Ba2YMn3O7 (Pmmm) by r2SCAN+U => elastic constant (C11) 225 GPa, elastic constant (C12) 111 GPa, elastic constant (C13) 64.3 GPa, elastic constant (C22) 229 GPa, elastic constant (C23) 51.4 GPa, elastic constant (C33) 199 GPa
C<sub>15</sub>H<sub>13</sub>N<sub>3</sub>OS<sub>2</sub> (P-1, no. 2) by r2SCAN+rVV10 => nearest neighbours (H–N) 1.03 Å, nearest neighbours (C–H) 1.08 Å, nearest neighbours (C–O) 1.23 Å, nearest neighbours (C–N) 1.30 Å, nearest neighbours (C–C) 1.39 Å, nearest neighbours (C–S) 1.74 Å
Gd<sub>3</sub>OsAl<sub>3</sub>Ge<sub>2</sub> (P-62m, no. 189) by DFT-r2SCAN => permittivity at 633 nm (ε1) 12, permittivity at 633 nm (ε2) 19
Th2N3H (P3m1) by DFT-r2SCAN => mean Bader charge (Th) 2.44 e, mean Bader charge (N) -1.68 e, mean Bader charge (H) 0.16 e
CaNi3ZnAl (P2/m) by DFT-r2SCAN => resistivity times mean free path along worst axis 17.9 ×10⁻¹⁶ Ω m²
K<sub>2</sub>NdP<sub>2</sub>S<sub>7</sub> (P2<sub>1</sub>/c, no. 14) by r2SCAN+rVV10 => bulk modulus 25 GPa
Sr4Ca4Mn5Fe3O24 (P1) by r2SCAN+U => formation energy -2.40 eV per atom
C13H10BrNO (P-1) by r2SCAN+rVV10 => electron density of states mass 9.8 m_e, effective density of conduction states at 300 K 7.6e+20 per cm³, distance to the next conduction band 0.00 eV, hole mass 8.3 m_e, hole density of states mass 6.7 m_e, effective density of valence states at 300 K 4.3e+20 per cm³
double perovskite Sr<sub>2</sub>InTaO<sub>6</sub> by DFT-r2SCAN => elastic constant (C11) 261 GPa, elastic constant (C12) 116 GPa, elastic constant (C13) 114 GPa, elastic constant (C22) 258 GPa, elastic constant (C23) 102 GPa, elastic constant (C33) 269 GPa
InGa3Se4 (P63mc) by r2SCAN+rVV10 => calculated band gap 1.15 eV
PuSn<sub>3</sub> (Pm-3m, no. 221) by DFT-r2SCAN => net magnetic moment 0.00 μB per atom
La<sub>2</sub>Te<sub>2</sub>S (Cmc2<sub>1</sub>, no. 36) by r2SCAN+rVV10 => electrons per atom (filled shells, La 5d) 1.8, electrons per atom (filled shells, La 4f) 0.2, band centre from the valence band top (filled shells, La 4f) -1.18 eV, electrons per atom (filled shells, Te 5s) 1.7, band centre from the valence band top (filled shells, Te 5s) -9.89 eV, electrons per atom (filled shells, Te 5p) 4.6
AcIrAsO (P4/nmm, no. 129) by DFT-r2SCAN => interband ε2 (0.5 eV) 3.5, interband ε2 (0.75 eV) 4.4, interband ε2 (1 eV) 4.5, interband ε2 (1.25 eV) 6.7, interband ε2 (1.5 eV) 6.0, interband ε2 (2 eV) 4.0
LiSr<sub>2</sub>AtO<sub>6</sub> (C2/m, no. 12) by DFT-r2SCAN => energy above hull 0.0 meV/atom, density 6.07 g/cm³, formation energy with spin-orbit coupling -1.771 eV/atom
Y6AmO12 (R-3) by DFT-r2SCAN => electron density of states mass 3.9 m_e, effective density of conduction states at 300 K 1.9e+20 per cm³, distance to the next conduction band of its spin 1.07 eV, distance to the conduction bottom of the other spin 1.55 eV, hole mass 8.9 m_e, hole density of states mass 8.6 m_e
Pb<sub>2</sub>B<sub>2</sub>S<sub>5</sub> (P4<sub>1</sub>2<sub>1</sub>2, no. 92) by DFT-r2SCAN => electron mass (in the ab plane) 0.47 m_e, electron mass (along c) 3.8 m_e
SmFe2Ge2 (I4/mmm) by DFT-r2SCAN => plasma frequency 3.88 eV, rms Fermi velocity 5.46 ×10⁵ m/s, resistivity times mean free path 19.9 ×10⁻¹⁶ Ω m², lowest plasma frequency 3.70 eV, highest plasma frequency 4.23 eV, resistivity times mean free path along best axis 19.4 ×10⁻¹⁶ Ω m²
HfFeCoSi<sub>2</sub> (I-4m2, no. 119) by DFT-r2SCAN => electrons per atom (filled shells, Hf 5d) 3.1, band centre from the Fermi level (filled shells, Hf 5d) -3.05 eV, electrons per atom (filled shells, Fe 3d) 7.1, band centre from the Fermi level (filled shells, Fe 3d) -1.82 eV, electrons per atom (filled shells, Co 3d) 8.0, band centre from the Fermi level (filled shells, Co 3d) -2.18 eV
Mg<sub>3</sub>HfPd<sub>4</sub> (I4/mmm, no. 139) by DFT-r2SCAN => absorption of a small sphere in water (400 to 700 nm) 27 μm²/μm³, absorption of a small sphere in water (700 to 1350 nm) 5.1 μm²/μm³
C<sub>8</sub>H<sub>7</sub>N<sub>9</sub>O<sub>8</sub> (P-1, no. 2) by DFT-HSE06 => calculated least direct gap 4.00 eV, calculated band gap with spin-orbit coupling 3.96 eV
Nb<sub>2</sub>Ru<sub>3</sub>Sn<sub>2</sub> (R3m, no. 160) by DFT-HSE06 => calculated least direct gap 1.44 eV, calculated band gap with spin-orbit coupling 0.70 eV, calculated least direct gap with spin-orbit coupling 1.38 eV
V<sub>4</sub>InAlC<sub>2</sub> (P-6m2, no. 187) by DFT-r2SCAN => nearest neighbours (V–C) 2.01 Å, nearest neighbours (V–Al) 2.74 Å, nearest neighbours (V–In) 2.90 Å
NiZrTe<sub>2</sub> (Cmce, no. 64) by r2SCAN+rVV10 => colour CIELAB (L*) 66, colour CIELAB (a*) 4, colour CIELAB (b*) -1, colour CIELAB (C*) 4
MgPt2B (P6222) by DFT-r2SCAN => electrons per atom (filled shells, Pt 5d) 9.0, band centre from the Fermi level (filled shells, Pt 5d) -3.73 eV, electrons per atom (filled shells, B 2p) 2.7, band centre from the Fermi level (filled shells, B 2p) -4.71 eV
Cs2NaEuF6 (Fm-3m) by DFT-r2SCAN => energy above hull 0.0 meV/atom, cohesive energy 4.38 eV/atom, density 4.89 g/cm³
Ba8As5At (I-4) by r2SCAN+rVV10 => electrons per atom (filled shells, At 6p) 5.7, band centre from the valence band top (filled shells, At 6p) -4.06 eV
TlNpO<sub>3</sub> (P4/mbm, no. 127) by DFT-r2SCAN => sizes of spin moments (with spin-orbit coupling, Np) 1.58 μB, net spin moment (with spin-orbit coupling) 1.86 μB per formula unit
Ba3O2S (P-3m1) by DFT-r2SCAN => calculated least direct gap 2.43 eV
Y<sub>4</sub>PtS<sub>3</sub> (Cmmm, no. 65) by DFT-r2SCAN => shear modulus 46.4 GPa, Young's modulus 118 GPa, Poisson ratio 0.27, density 6.05 g/cm³, hydrostatic bulk modulus 84.5 GPa, universal anisotropy index 0.67
NbCrB (Pnma, no. 62) by DFT-r2SCAN => mean Bader charge (Nb) 1.12 e, mean Bader charge (Cr) 0.33 e, mean Bader charge (B) -1.45 e
Ni<sub>3</sub>Cu<sub>3</sub>Zn (P6<sub>3</sub>/m, no. 176) by DFT-r2SCAN => states at the Fermi level per eV per atom of its element (Ni 3d) 0.83, states at the Fermi level per eV per atom of its element (Cu 3d) 0.12, states at the Fermi level per eV per atom of its element (Zn 3d) 0.009
La<sub>3</sub>SbN (P6<sub>3</sub>/mmc, no. 194) by r2SCAN+rVV10 => states at the Fermi level per eV per atom of its element (La 5d) 0.78, states at the Fermi level per eV per atom of its element (La 4f) 0.094, states at the Fermi level per eV per atom of its element (Sb 5s) 0.010, states at the Fermi level per eV per atom of its element (Sb 5p) 0.10, states at the Fermi level per eV per atom of its element (N 2p) 0.077